Computed values

| crystal | space group | case | functional | remark | result |
|---|---|---|---|---|---|
| 2H-aluminium nitride | - | Ti atom occupying an Al lattice site neighboring a Li atom occupying an Al lattice site, charge 0, spin 1/2, about Cs symmetry, nucleus: Al with 4 N at 1.87 to 1.91 Å, 1.89 Å from the atom with the most spin, mean of 2 alike | DD-PBE0 on HSE06 geometries | the isotropic part lacks core polarization | isotropic ²⁷Al HFCC -26.8 MHz; ²⁷Al anisotropic hyperfine constant b (A∥ = a + 2b) 1.00 MHz |
| a-In–Ga–Zn–O with cation ratio In:Ga:Zn = 2:1:2 | - | Zn atom (bonded to 4 O; 3.93 Å from the defect) at an O vacancy holding one H (charge -1; as H on metal; the missing O was bonded to 2 In and 2 Zn; nearest metals In at 2.0 Å, Zn at 2.0 Å, In at 2.1 Å, Zn at 2.3 Å and Ga at 3.4 Å) | DFT-r2SCAN | such values missed their lab check; a learned potential made the glass; it may ionize in a larger cell; metals trap two of the electrons, and in HSE06 such forms are almost never as stable as charge +1 | ⁶⁷Zn NMR quadrupolar coupling parameter C_Q -16.0 MHz; η (EFG) 0.66 |
| HCl adsorbed on Cl-precovered (8.6 nm⁻²) Al-terminated Al₃Ta(110) | - | in-plane cell area 1.4 nm² | rev-vdW-DF2 | the surface itself rearranges; the layer has a lower arrangement that the search missed; may include a further rebuilding of the surface | net charge of the adsorbed species by Bader analysis -0.03 e; Δφ on adsorption 0.20 eV; highest harmonic wavenumber of the adsorbate 2609 cm⁻¹ |
| hydroxylated monoclinic ZrO₂ (001) slab, 7.5 bridging OH per nm², 7.5 OH per nm² replaced by Cl | - | surface area of 1.07 nm² per cell | r²SCAN+rVV10 | - | vacuum-referenced VBM of the slab's upper half -7.76 eV; conduction band minimum of the slab's upper half relative to vacuum -3.86 eV |
| C_Si near the interface of 4H-SiC(112̄0) capped with nitrided SiO₂ | - | 6.8 Å into the 4H-SiC from interface 1, at a site bonded to 4 C, Fermi level at the VBM of 4H-SiC, against graphite and Si | DFT-HSE06 | one site in one model; not checked against measurements | defect formation energy in charge state 0 3.75 eV |
| gaseous C2H2 | - | name: acetylene | G0W0@ωB97X-D3(BJ)//ωB97X-D3(BJ) | - | negative of the energy of occupied level 1 relative to vacuum, counted from the highest, degenerate levels grouped 11.4 eV; negative of the energy of occupied level 2 relative to vacuum, counted from the highest, degenerate levels grouped 17.3 eV; negative of the energy of occupied level 3 relative to vacuum, counted from the highest, degenerate levels grouped 19.3 eV |
| Mo_i in amorphous GeS₂ | - | charge q = 0, average of all cells | r²SCAN+rVV10 on r²SCAN geometries | not checked against measurements; a learned potential made the glass; a saddle is unconfirmed; the guest binds to a flaw of the glass in some cells; a lower path may be missing | migration barrier over 10 Å from the lowest-energy site 2.55 eV |
| gaseous BBr3(PMe3) | - | name: tribromo(trimethylphosphine)boron | G0W0@ωB97X-D3(BJ)//ωB97X-D3(BJ) | - | negative of the energy of occupied level 7 relative to vacuum, counted from the highest, degenerate levels grouped 15.4 eV; negative of the energy of occupied level 8 relative to vacuum, counted from the highest, degenerate levels grouped 15.4 eV; negative of the energy of occupied level 9 relative to vacuum, counted from the highest, degenerate levels grouped 16.0 eV; negative of the energy of occupied level 10 relative to vacuum, counted from the highest, degenerate levels grouped 16.7 eV; negative of the energy of occupied level 11 relative to vacuum, counted from the highest, degenerate levels grouped 19.5 eV |
| bare (111) surface of bixbyite In₂O₃ | - | band of the antisymmetric Mo-O stretch of O bonded to In and Mo (2 modes per cell) at the reacting site after the step MoO2Cl2 → MoO2Cl* + Cl*, in-plane cell area of 1.8 nm² | r²SCAN+rVV10 | other bonds also changed, which the equation doesn't show; the product may have lower forms | mean length of the bonds involved in the stretch 1.739 Å |
| amorphous indium-zinc oxide (2:1 In:Zn) | - | In atom (bonded to 5 O; 2.28 Å from the defect) at an O vacancy (charge +2; the missing O was bonded to 4 In and 1 Zn; nearest metals In at 2.3 Å, In at 2.3 Å, Zn at 2.4 Å, In at 2.4 Å and In at 2.5 Å) | LAK on r²SCAN geometries | such values missed their lab check, which had only other elements; a learned potential made the glass | ¹¹⁵In quadrupole coupling C_Q (eQV_zz/h) 117 MHz |
| hexagonal tungsten monocarbide (WC) | P6̄m2 | Ru randomly substituted for W, concentration 24% on the tungsten sublattice, 11.8 per 100 sites overall | DFT-PBEsol | - | d_min(Ru–Ru) 2.76 Å; minimum Ru–W nearest-neighbor distance 2.78 Å; minimum Ru–C nearest-neighbor distance 2.13 Å; d_min(W–W) 2.79 Å; minimum W–C nearest-neighbor distance 2.13 Å; d_min(C–C) 2.76 Å |
| a-HfO₂ with OH coverage of 6.7 nm⁻² | - | Cl atom (in CH3Cl2Si; bonded to Si; one of 2 alike) of reacted SiMeCl3 (split into CH3Cl2Si (on O) and Cl (on Hf)), adsorbed at a surface density of 0.84 × 10¹⁴ per cm² | r²SCAN on r²SCAN+rVV10 geometries | one small patch, and a learned potential made the glass; other products may be lower | Bader charge on Cl in the ground state -0.77 e; Cl Bader charge (core-hole state, incl. hole charge) 0.03 e; gain in QTAIM electron population of the adsorbate due to the core hole (exaggerates the charge transfer) 0.12; peak-to-peak variation of the initial-state chlorine 2p3/2 shift among like atoms 0.07 eV |
| NiCp2 adsorbed on bare C54-TiSi2(001) | - | coverage 0.64 per nm², intact | r²SCAN+rVV10 | partly dissociated, with a bond stretched by over 18%; the thin slab distorts; the surface is metastable, as it has a lower form; a bond of the surface opens | largest Δr(C–C) upon adsorption -0.015 Å |
| silicon-rich amorphous SiN:H network in which H makes up 13% of the atoms (Si₅₂N₅₆H₁₆ cell) | - | reaction Si-H + H2 → Si-H + H2 of one molecule with one Si-H bond, lowest value found among bonds of this type | rev-vdW-DF2 on r²SCAN+rVV10 geometries | barely checked against measurements; the glass is a bond-switching model; probably about 0.2 eV too low, to judge by coupled cluster on molecules | ETS (vs. free gas + empty glass) 1.83 eV |
| gaseous ScCl3(NCMe)⁻ | - | doublet, rearranged, anion of: (acetonitrile)trichloroscandium | ωB97X-D3(BJ) | - | Hirshfeld charge on Sc 0.37 e; Hirshfeld charge on each Cl atom -0.36 e; Hirshfeld spin density on Sc 0.22; Hirshfeld spin on each Cl 0.01 |
| stack of 5 MoSe₂ monolayers in AbA BcB CaC BcB CaC order | - | stacking listed bottom to top, anions in uppercase | r²SCAN+rVV10 | not checked against measurements | average electrostatic potential at the atoms of layer 2 relative to those of layer 1 (layers numbered from the bottom) -40.4 mV; transferred electron density Δn from layer 1 (lower) to layer 2 (upper) 1.41 ×10¹² cm⁻²; average electrostatic potential at the atoms of layer 3 relative to those of layer 2 (layers numbered from the bottom) -47.5 mV; transferred electron density Δn from layer 2 (lower) to layer 3 (upper) 1.52 ×10¹² cm⁻²; average electrostatic potential at the atoms of layer 4 relative to those of layer 3 (layers numbered from the bottom) 45.8 mV; transferred electron density Δn from layer 3 (lower) to layer 4 (upper) -1.54 ×10¹² cm⁻² |
| gaseous SnMe3(OH) | - | name: hydroxotrimethyltin | G0W0@ωB97X-D3(BJ)//ωB97X-D3(BJ) | not checked against measurements | negative of the energy of occupied level 8 relative to vacuum, counted from the highest, degenerate levels grouped 16.4 eV; negative of the energy of occupied level 9 relative to vacuum, counted from the highest, degenerate levels grouped 22.1 eV; negative of the energy of occupied level 10 relative to vacuum, counted from the highest, degenerate levels grouped 22.6 eV; negative of the energy of occupied level 11 relative to vacuum, counted from the highest, degenerate levels grouped 29.5 eV |
| stepped Cu(100) surface with a single In adatom at a close-packed step | - | - | RPBE | the same calculation in r2SCAN+rVV10 missed its lab check on barriers | upper-terrace surface diffusion activation energy, hop mechanism 0.181 eV; activation energy for adatom hopping along the foot of the step 0.120 eV; energy barrier for an adatom at the upper step edge to hop down to the lower terrace 0.310 eV; additional step-edge barrier for hopping down, taken as descent saddle energy minus terrace saddle energy 0.157 eV; exchange barrier for interlayer transport down the step, measured from the upper-edge site 0.495 eV; ES barrier for descent by exchange, E_saddle(step) − E_saddle(terrace) 0.342 eV |
| Ru(chd) adsorbed on Ru(10-15) precovered with 13.3 O per nm² | - | 1.35 nm² cell, chd: 1,3-cyclohexadiene | optB88-vdW//rev-vdW-DF2 | the same calculation in rev-vdW-DF2 missed its lab check on clean surfaces; the layer rearranges into a higher form than its reference, and a lower one may exist; the search may have missed a lower arrangement of the layer | formation energy w.r.t. Ru(s) + CH₄(g) + H₂(g) 5.22 eV |
| transition state in the aqueous cleavage of the Si-H bond of SiH(SiH3)2-H (a cluster model of silicon) by HF | - | no further explicit waters, etchant at 1 mol/L, direct path with no adduct; at this point: Si-F forms, Si-H breaks and H transfer | ωB97M-V/SMD//B3LYP-D4 | - | Si-H Wiberg bond order (bond to the leaving group) 0.37; central Si atomic charge (IAO) 0.48 e; IAO charge on the leaving H -0.02 e; Wiberg bond index of the forming Si–F bond 0.16 |
| bare CoSi2(111), ending in a Si-Co-Si trilayer | - | surface Si atom (bonded to 3 Co and 3 Si, and to Cl and Mo of the adsorbate; 0.2 Å below the adsorbate-free surface's top heavy atom) beside intact adsorbed MoCl5, coverage 0.91 per nm² | RPBE ΔSCF on r²SCAN+rVV10 geometries | its lab check passed, but had no case like this; at best metastable, as a reacted form is lower | Si 2p3/2 core-level binding energy relative to EF (calibrated against one experimental peak) 99.41 eV; Si 2p3/2 BE shift from the substrate signal -0.08 eV |
| gas-phase dissociative ionization e⁻ + As(NHMe)3 → As(NHMe)2 + NHMe⁺ (rearranged) + 2 e⁻ | - | - | CCSD(T)//ωB97X-D3(BJ) | not checked against measurements | thermochemical threshold at 0 K 8.79 eV |
| the reaction HCl* → Cl* + H* on Ru/Si-terminated CsCl-type RuSi(110) precovered with 8.2 Cl per nm² | - | 0.97 nm² cell | harmonic transition-state theory on r²SCAN+rVV10//rev-vdW-DF2 | the same calculation in rev-vdW-DF2 missed its lab check on clean surfaces' barriers; the surface itself rearranges; the layer has a lower arrangement that the search missed; the layer rearranges into a higher form than its reference, and a lower one may exist; the search may have missed a lower arrangement of the layer | log10 of the rate constant of the forward reaction in s⁻¹ at 200 °C 5.2; log10 of the rate constant of the forward reaction in s⁻¹ at 300 °C 6.3; log10 of the rate constant of the forward reaction in s⁻¹ at 400 °C 7.1 |
| gaseous FeCl2(CO) | - | name: carbonyldichloroiron | G0W0@ωB97X-D3(BJ)//ωB97X-D3(BJ) | not checked against measurements | negative of the energy of occupied level 7 relative to vacuum, counted from the highest, degenerate levels grouped 12.2 eV; negative of the energy of occupied level 8 relative to vacuum, counted from the highest, degenerate levels grouped 12.3 eV; negative of the energy of occupied level 9 relative to vacuum, counted from the highest, degenerate levels grouped 12.6 eV; negative of the energy of occupied level 10 relative to vacuum, counted from the highest, degenerate levels grouped 13.2 eV; negative of the energy of occupied level 11 relative to vacuum, counted from the highest, degenerate levels grouped 13.4 eV; negative of the energy of occupied level 12 relative to vacuum, counted from the highest, degenerate levels grouped 14.4 eV |